Simulation summary

HISS predicts that monoclinic Sr$_{2}$HgPBi (P2$_{1}$/m, #11) has a m$_{e}$* of 0.06 m_0.
MACE-MPA-0 (machine-learned potential) predicts that Fe3Co2Mn (P-3m1) has a G$_{VRH}$ of 85.81 GPa, a Young's modulus (Voigt–Reuss–Hill average) of 219.8 GPa, an elastic constant C$_{11}$ of 320.1 GPa, an elastic constant C$_{12}$ of 107.9 GPa, an elastic constant C$_{13}$ of 72.78 GPa and an elastic constant C$_{33}$ of 356.6 GPa.
r²SCAN+D3(BJ) gives triclinic C$_{8}$H$_{12}$Cl$_{4}$N$_{4}$O$_{2}$V$_{2}$ (P$\bar{1}$, #2) (at 0.5 GPa) a highest spin moment of any atom of 0.733 μB.
r²SCAN gives trigonal MgPbZn$_{4}$Te$_{6}$ (P3m1, #156) (fixed MgHgZn$_{4}$Te$_{6}$ cell) a calculated smallest valence-to-conduction band gap at the same k-point of 1.155 eV.